DFT results

We ran r²SCAN with hybrid band edges on amorphous Y0.7Nb0.3O1.8 on 4H-SiC (remark: a learned potential made the glass) and found that its VBO (barrier for holes) is 2.484 eV.
We ran DFT-r2SCAN on an a-Ba0.6In0.4O1.2/4H-SiC gate stack (remark: a learned potential made the glass) and found that its dielectric film density is 5.641 g/cm³ and its electronic dielectric constant of the gate insulator is 3.708.
When hexagonal Pt2Si3(0001)/hexagonal CuS(0001) is calculated with r²SCAN+rVV10, the ideal work of separation (W_sep) is 3.19 J m-2, the shortest nearest-neighbour distance across the interface is 2.12 angstrom and the Φ(Pt2Si3) − Φ(CuS) is 0.08 eV.
When YIr2 deposited on AlP(001) is calculated with r²SCAN with HSE06 band edges (remark: this method failed its lab check), the Φ_Bn is 0.53 eV and the Φ_Bp is 1.73 eV.
We ran r²SCAN+rVV10 on CrB-type TaB(010)/rhombohedral Ba2NF(10-11) (remark: this method failed a lab check: work of separation) and found that its ideal work of separation (W_sep) is 2.16 J m-2.
We ran HSE06 with r²SCAN's spin-orbit shift on SnS2/GaS bilayer and found that its calculated band gap of GaS is 3.297 eV and its calculated band gap of SnS2 is 2.457 eV.
We ran r²SCAN+rVV10 on the V(110)/AlF3(10−10) (rhombohedral trifluoride type) interface (remark: the interface didn't stay intact; this method failed a lab check: a work of adhesion's change between two substrates) and found that its separation work is 1.39 J m-2, its adhesion work (no more than twice the surface energy of the metal) is 1.39 J m-2 and its contact angle (CA) is 122 deg.
We ran r²SCAN+rVV10 on the CuPd(110)/B-terminated TiB2(0001) (aluminium diboride type) interface and found that its separation work is 4.22 J m-2, its adhesion work (no more than twice the surface energy of the metal) is 3.90 J m-2, its contact angle (CA) is 0 deg and its equilibrium interface separation d_eq is 1.85 angstrom.
When orthorhombic Sb2Se3(100) deposited on tetragonal Si3Ge(110) [diamond structure (100)] is calculated with r²SCAN+rVV10 with HSE06 band edges, the valence band offset ΔE_v (positive if lower in Si3Ge) is -0.39 eV and the conduction band offset ΔE_c (positive if lower in Si3Ge) is 0.13 eV.
When the Cu(001)/C(110) (diamond structure) interface is calculated with r²SCAN+rVV10 (remark: this method failed its lab check), the separation work is 3.52 J m-2, the adhesion work (no more than twice the surface energy of the metal) is 3.52 J m-2 and the contact angle (CA) is 42 deg. Experimentally, Cu on C (graphite) has a work of adhesion of 0.315 J/m² (liquid metal, contact angle).
We ran r²SCAN+rVV10 with HSE06 band edges on W0.5Mo0.5Se2/WSSe bilayer (remark: this method failed a lab check: barrier for holes) and found that its valence band offset ΔE_v (positive if lower in W0.5Mo0.5Se2) is 0.194 eV.
We ran r²SCAN with HSE06 band edges on PtSi on 3C-SiC(110) (remark: this method failed its lab check) and found that its Φ_Bn is 0.57 eV and its Φ_Bp is 1.65 eV.
We ran r²SCAN+rVV10 on the Pb(111)/GaN(11−20) (wurtzite type) interface and found that its equilibrium interface separation d_eq is 2.30 angstrom.
We ran r²SCAN+rVV10 on rhombohedral Ga2O3(0001)/fcc Al(111) (remark: an idealized interface; this method failed its lab check) and found that its clamped-ion inverse interface capacitance is -0.1 m²/F and its additional equivalent oxide thickness (EOT) with clamped ions is 0.0 angstrom.
When P4/nmm PrOCl(001) on F-43m VFeSb(100) is calculated with r²SCAN+rVV10, the ideal work of separation (W_sep) is 1.11 J m-2, the shortest nearest-neighbour distance across the interface is 2.40 angstrom and the interfacial dipole is -0.16 eV.
We ran DFT-r2SCAN on crystalline MoTi on amorphous HfO2 with 4.5 O/nm² between them (remark: a learned potential made the glass; this method failed its lab check) and found that its effective work function is 3.742 eV.
We ran r²SCAN+rVV10 with HSE06 band edges on single-layer GaS supported on Sb(0001) (remark: this method failed a lab check: a barrier's change between two contacts, against spectra) and found that its Φ_Bn is 0.591 eV and its Φ_Bp is 2.683 eV.
When the KTaO3/Pb0.5Ba0.5TiO3 heterojunction, strained to Pb0.5Ba0.5TiO3 (001) is calculated with a dielectric-dependent hybrid with spin–orbit coupling (remark: this method failed a lab check: barrier for electrons), the conduction band offset ΔE_c (positive if lower in KTaO3) is -0.185 eV.
When Ta5B6 on c-BN(001) is calculated with DFT-r2SCAN, the interfacial energy γ is 4.42 J m-2.
When VIr3 deposited on H-terminated diamond(110) is calculated with DFT-r2SCAN, the interfacial energy γ is 1.75 J m-2.
When TiSi2(001) (Fddd) on trigonal HfS2(0001) is calculated with r²SCAN+rVV10 with HSE06 band edges (remark: this method failed a lab check: a barrier's change between two metals on one substrate), the Φ_Bn is 0.23 eV and the Φ_Bp is 1.62 eV.
We ran r²SCAN+rVV10 on the Bi(0001)/Li2O(110) (antifluorite type) interface and found that its equilibrium interface separation d_eq is 2.92 angstrom.
We ran DFT-r2SCAN on crystalline V3TaN4 on a-Al2O3, with 7 O/nm² at the interface (remark: a learned potential made the glass) and found that its Φ_m,vac (separated metal slab) is 6.548 eV.
When cubic SnF3(100)/cubic CsF(100) is calculated with r²SCAN+rVV10, the ideal work of separation (W_sep) is 0.58 J m-2, the shortest nearest-neighbour distance across the interface is 2.10 angstrom and the interfacial dipole is 3.65 eV.
When orthorhombic TiSi(001) on tetragonal AlInP2(100) [zincblende (110)] is calculated with r²SCAN+rVV10 with HSE06 band edges (remark: this method failed a lab check: a barrier's change between two metals on one substrate), the Φ_Bn is 0.85 eV and the Φ_Bp is 1.34 eV.
We ran HSE06 with spin–orbit coupling on the Al0.375In0.625P/AlP0.375As0.625 heterojunction, strained to GaAs (001) and found that its conduction band offset ΔE_c (positive if lower in Al0.375In0.625P) is -0.299 eV, its valence band offset ΔE_v (positive if lower in AlP0.375As0.625) is 0.049 eV, its calculated band gap of Al0.375In0.625P is 2.185 eV and its calculated band gap of AlP0.375As0.625 is 1.935 eV.
When Fm-3m TiC(100) on Fm-3m BaTe(100) is calculated with r²SCAN+rVV10, the shortest nearest-neighbour distance across the interface is 3.07 angstrom and the interfacial dipole is 0.75 eV.
When Rh(001) on HfO2(001) (tetragonal zirconia structure) is calculated with r²SCAN+rVV10 with HSE06 band edges, the Φ_Bn is 2.34 eV.
We ran r²SCAN+rVV10 on tetragonal CoPt(100)/orthorhombic Ir2Si(010) and found that its ideal work of separation (W_sep) is 4.19 J m-2, its shortest nearest-neighbour distance across the interface is 2.45 angstrom and its Φ(CoPt) − Φ(Ir2Si) is -0.46 eV.
When the Al0.9375In0.0625N/Ga0.1875Al0.8125N heterojunction, strained to GaN (0001) is calculated with HSE06 with spin–orbit coupling, the conduction band offset ΔE_c (positive if lower in Al0.9375In0.0625N) is 0.003 eV, the calculated band gap of Al0.9375In0.0625N is 4.718 eV and the calculated band gap of Ga0.1875Al0.8125N is 4.669 eV.
When substitutional C on the Ge site at the GaAs/Ge(110) interface (areal density 1.46 × 10¹⁴ cm⁻²) is calculated with DFT-HSE06, the E(Ge site, interior of Ge) − E(main interface site) is 0.21 eV and the relative energy E_rel on a lattice site in the 1st atomic plane of Ge (main interface site taken as zero) is 0.00 eV.
We ran DFT-r2SCAN on La deposited on CdTe(001) and found that its interfacial energy γ is -2.86 J m-2.